| Formula | Symmetry | Functional | Result | observed |
|---|---|---|---|---|
| Cl4 F2 Sn1 Tl2 | C2/m, monoclinic | r2SCAN+rVV10 | a-axis length 9.013 Å; cell length b 9.850 Å; c-axis lattice parameter 6.640 Å; calculated density 5.401 g/cm3; average nearest-neighbor distance 2.395 Å; β (conventional cell) 132.5 degrees | - |
| neptunium | P4/nmm, tetragonal | r2SCAN | a-axis length 4.570 Å; c-axis lattice parameter 3.475 Å; calculated density 21.69 g/cm3; average nearest-neighbor distance 2.523 Å; shortest bond length from Np to its first coordination sphere 2.523 Å; distance from neptunium to the furthest atom in its first coordination sphere 2.523 Å | a = 4.9, c = 3.39 Å (β (Ad), form stable at 278-540 C), density 19.36 g/cm³ (β, high-temperature phase) |